Relaxed structures from a DFT study of the Si adatom on Pd-terminated Fe2P-type Pd2Si(11-20)

They can include metastable forms and reference structures, such as a clean host or a free molecule. Learned potentials proposed many of the starting structures, and made any amorphous part.

A slab (Pd136Si73), relaxed in r2SCAN with the first 88 atoms held:
209
Lattice="14.0048 -11.2088 0 14.0048 11.2088 0 0 0 24" pbc="T T F"
Pd 14.005 -9.725 6.5
Pd 3.501 -1.483 6.5
Pd 7.002 -1.483 6.5
Pd 10.504 -1.483 6.5
Pd 14.005 -1.483 6.5
Pd 17.506 -1.483 6.5
Pd 21.007 -1.483 6.5
Pd 24.508 -1.483 6.5
Pd 3.501 1.483 6.5
Pd 7.002 1.483 6.5
Pd 10.504 1.483 6.5
Pd 14.005 1.483 6.5
Pd 17.506 1.483 6.5
Pd 21.007 1.483 6.5
Pd 24.508 1.483 6.5
Pd 14.005 9.725 6.5
Si 10.504 -7.473 7.356
Si 14.005 -7.473 7.356
Si 17.506 -7.472 7.356
Si 7.002 -3.736 7.356
Si 10.504 -3.736 7.356
Si 14.005 -3.736 7.356
Si 17.506 -3.736 7.356
Si 21.007 -3.736 7.356
Si 1.751 0 7.356
Si 5.252 0 7.356
Si 8.753 0 7.356
Si 12.254 0 7.356
Si 15.755 0 7.356
Si 19.257 0 7.356
Si 22.758 0 7.356
Si 26.259 0 7.356
Si 7.002 3.736 7.356
Si 10.504 3.736 7.356
Si 14.005 3.736 7.356
Si 17.506 3.736 7.356
Si 21.007 3.736 7.356
Si 10.504 7.472 7.356
Si 14.005 7.473 7.356
Si 17.506 7.472 7.356
Pd 8.753 -5.604 8.045
Pd 12.254 -5.604 8.045
Pd 15.755 -5.604 8.045
Pd 19.257 -5.604 8.045
Pd 8.753 5.604 8.045
Pd 12.254 5.604 8.045
Pd 15.755 5.604 8.045
Pd 19.257 5.604 8.045
Pd 12.254 -9.003 8.63
Pd 15.755 -9.003 8.63
Pd 5.252 -2.206 8.63
Pd 8.753 -2.206 8.63
Pd 12.254 -2.206 8.63
Pd 15.755 -2.206 8.63
Pd 19.257 -2.206 8.63
Pd 22.758 -2.206 8.63
Pd 5.252 2.206 8.63
Pd 8.753 2.206 8.63
Pd 12.254 2.206 8.63
Pd 15.755 2.206 8.63
Pd 19.257 2.206 8.63
Pd 22.758 2.206 8.63
Pd 12.254 9.003 8.63
Pd 15.755 9.003 8.63
Pd 0 0 9.069
Pd 3.501 0 9.069
Pd 7.002 0 9.069
Pd 10.504 0 9.069
Pd 14.005 0 9.069
Pd 17.506 0 9.069
Pd 21.007 0 9.069
Pd 24.508 0 9.069
Pd 10.504 -7.088 9.736
Pd 14.005 -7.088 9.736
Pd 17.506 -7.088 9.736
Pd 7.002 -4.121 9.736
Pd 10.504 -4.121 9.736
Pd 14.005 -4.121 9.736
Pd 17.506 -4.121 9.736
Pd 21.007 -4.121 9.736
Pd 7.002 4.121 9.736
Pd 10.504 4.121 9.736
Pd 14.005 4.121 9.736
Pd 17.506 4.121 9.736
Pd 21.007 4.121 9.736
Pd 10.504 7.088 9.736
Pd 14.005 7.088 9.736
Pd 17.506 7.088 9.736
Si 13.975 -9.348 10.605
Si 8.753 -5.584 10.561
Si 12.287 -5.595 10.649
Si 19.247 -5.584 10.572
Si 3.472 -1.88 10.622
Si 7.006 -1.874 10.628
Si 10.533 -1.861 10.645
Si 14.058 -1.866 10.581
Si 17.391 -1.856 10.65
Si 20.991 -1.898 10.622
Si 24.52 -1.89 10.623
Si 3.51 1.857 10.589
Si 7.01 1.861 10.571
Si 10.459 1.871 10.588
Si 13.947 1.904 10.578
Si 17.642 1.898 10.587
Si 20.989 1.852 10.565
Si 24.533 1.862 10.562
Si 8.747 5.614 10.597
Si 12.249 5.608 10.604
Si 15.763 5.59 10.609
Si 19.265 5.631 10.602
Si 14.026 9.328 10.616
Si 15.734 -5.63 10.651
Pd 22.722 -0.229 11.249
Pd 15.809 0.345 11.22
Pd 19.187 -0.262 11.28
Pd 5.269 -0.184 11.262
Pd 8.782 -0.158 11.277
Pd 26.254 -0.133 11.265
Pd 1.755 -0.048 11.264
Pd 12.252 0.024 11.297
Pd 15.756 -7.916 11.787
Pd 15.784 -3.382 11.769
Pd 22.739 -3.362 11.815
Pd 5.276 -3.336 11.812
Pd 8.751 -3.272 11.765
Pd 19.19 -3.264 11.762
Pd 12.325 -3.21 11.828
Pd 5.253 3.338 11.795
Pd 15.814 3.339 11.781
Pd 22.746 3.324 11.778
Pd 8.73 3.398 11.845
Pd 12.189 3.377 11.803
Pd 12.266 7.832 11.831
Pd 15.751 7.807 11.846
Pd 12.241 -7.85 11.868
Pd 19.308 3.438 11.854
Pd 10.481 -5.558 12.25
Pd 7.057 -5.58 12.281
Pd 17.536 -5.625 12.285
Pd 20.962 -5.583 12.27
Pd 10.479 5.623 12.298
Pd 14.007 5.573 12.298
Pd 17.532 5.615 12.311
Pd 13.994 -5.634 12.416
Pd 14.26 -1.251 12.892
Pd 20.938 1.343 12.865
Pd 24.425 1.318 12.872
Pd 3.565 1.362 12.93
Pd 6.999 1.394 12.888
Pd 10.428 1.443 12.948
Pd 13.975 -9.829 12.952
Pd 3.484 -1.476 13.014
Pd 24.49 -1.503 13.032
Pd 17.703 1.48 12.965
Pd 13.97 1.602 12.976
Pd 14.029 9.743 13
Pd 7.056 -1.457 13.072
Pd 10.574 -1.467 13.112
Pd 20.972 -1.511 13.064
Pd 17.204 -1.399 13.117
Si 10.25 -7.665 13.794
Si 15.803 0.388 13.808
Si 17.644 -7.562 13.866
Si 17.137 -3.807 13.894
Si 19.205 -0.158 13.911
Si 5.273 -0.087 13.924
Si 22.706 -0.112 13.907
Si 26.241 -0.09 13.895
Si 1.759 -0.018 13.896
Si 8.736 0.007 13.931
Si 12.261 0.239 13.86
Si 21.034 3.742 13.878
Si 6.947 3.766 13.895
Si 10.405 3.831 13.938
Si 13.928 -7.529 13.981
Si 10.536 -3.95 14.05
Si 20.953 -3.879 13.978
Si 7.043 -3.837 13.95
Si 17.704 3.843 13.971
Si 13.979 3.892 14.036
Si 10.488 7.354 13.989
Si 14.023 7.358 13.953
Si 17.518 7.37 13.981
Si 12.612 -2.22 14.194
Pd 11.84 -6.114 14.544
Pd 8.775 -5.759 14.496
Pd 19.263 -5.745 14.49
Pd 14.8 -3.432 14.471
Pd 8.677 5.554 14.495
Pd 12.228 5.594 14.509
Pd 15.773 5.612 14.506
Pd 19.355 5.603 14.506
Pd 16.082 -5.896 14.625
Pd 15.783 -8.801 14.724
Pd 19.069 -2.673 14.664
Pd 15.849 2.633 14.714
Pd 12.129 -8.941 14.754
Pd 8.806 -2.607 14.84
Pd 22.724 -2.585 14.822
Pd 5.268 -2.537 14.807
Pd 22.629 2.217 14.821
Pd 5.319 2.306 14.828
Pd 8.682 2.443 14.786
Pd 12.174 2.564 14.779
Pd 12.271 8.664 14.797
Pd 15.756 8.681 14.822
Pd 19.379 2.41 14.861
Si 13.923 -5.384 15.364
Pd 12.177 -3.746 15.794
